{"compound": "(201) PbSn₃Te₄ surface", "space_group": "Cmmm", "system": "top layer PbSn₃Te₄, then PbSn₃Te₄", "method": "r2SCAN+rVV10", "specific surface energy [J/m2]": 0.33}
{"compound": "(010) Tl₂PbCu(NO₂)₆ surface", "space_group": "Fmmm", "system": "top layer half a layer of Tl₂O₄, then N, from the bulk band edges", "method": "DFT-r2SCAN", "IP [eV]": 5.39}
{"compound": "BaLaRh", "space_group": "R-3m", "method": "r2SCAN+rVV10", "exfoliation energy normalised by in-plane area [meV/Å^2]": 43.5, "E_exfol/atom [meV/atom]": 228, "interlayer binding energy for an energetically more favourable stacking [meV/Å^2]": 47.5, "density of states D(E_F) of the free-standing layer [per eV per atom]": 0.87, "electrostatic potential step across the monolayer [eV]": 0.24}
{"compound": "C10H4O4Pb", "space_group": "P-1", "system": "(001) surface, ending in Pb (out of PbO) over O (out of HO), H (out of HO), O (out of PbO) and C", "method": "r2SCAN+rVV10", "vertical relaxation of surface lead (negative towards the centre of the slab) [Å]": -0.09}
{"compound": "zinc zirconate (ZnZrO₃)", "space_group": "R3̄c", "method": "DFT-r2SCAN", "closest Zn–O contact distance [Å]": 1.91, "closest Zr–O contact distance [Å]": 2.11}
{"compound": "BaAg₂GeSe₄", "space_group": "I222", "system": "Hᵢ defect", "method": "r2SCAN+rVV10 with HSE06 band edges", "E(1+/0) - E_VBM [eV]": 0.00, "E_CBM - E(1+/0) [eV]": 0.92, "E(0/1−) - E_VBM [eV]": 0.04, "E_CBM - E(0/1−) [eV]": 0.89}
{"compound": "(112) LaZn₂InAl surface", "space_group": "I4̄m2", "system": "top layer Zn, then LaInAl", "method": "DFT-r2SCAN", "vertical relaxation of surface zinc (negative towards the centre of the slab) [Å]": -0.20}
{"compound": "calcium pyrovanadate (Ca₂V₂O₇)", "space_group": "C2/m", "system": "Oᵢ defect", "method": "r2SCAN with HSE06 band edges", "no-phonon line energy for electron trapping by the defect in charge state -1 [eV]": 1.80, "structural relaxation energy after a defect of charge -1 captures an electron [eV]": 1.23, "average vibrational quantum for electron capture by a centre of charge -1 [meV]": 67, "lower limit on the Huang–Rhys factor for electron capture by a center of charge -1": 18.4, "classical NMP barrier (e⁻ capture, initial charge state -1) [eV]": 0.07}
{"compound": "(101̄1) Sc₅Sn₃ surface", "space_group": "P6₃/mcm", "system": "top layer Sc, then Sn", "method": "DFT-r2SCAN", "vertical relaxation of surface scandium (negative towards the centre of the slab) [Å]": -0.36}
{"compound": "(201̄) La₃NiPd surface", "space_group": "C2/m", "system": "top layer La, then La, La and Ni", "method": "DFT-r2SCAN", "vertical relaxation of surface lanthanum (negative towards the centre of the slab) [Å]": -0.14}
{"compound": "ZnIn₁.₅Al₀.₅Te₄", "space_group": "I4̄", "system": "random solid solution", "method": "r2SCAN+rVV10", "volume [Å³ per atom]": 32.6}
{"compound": "ScPSe₃S", "space_group": "P1̄", "system": "F_Se defect, 2i site at (0.12, 0.54, 0.79)", "method": "r2SCAN+rVV10 with HSE06 band edges", "ZPL energy for hole capture by the 0 charge state [eV]": 1.02, "lattice reorganization energy λ (h⁺ capture, initial q = 0) [eV]": 0.80, "mean phonon energy of the q → q + 1 hole-capture transition with q = 0 [meV]": 14, "lower bound to the Huang-Rhys S factor for hole capture at a centre in charge state 0": 56.8, "classical activation barrier to radiationless hole capture at a centre of charge 0 [eV]": 0.02}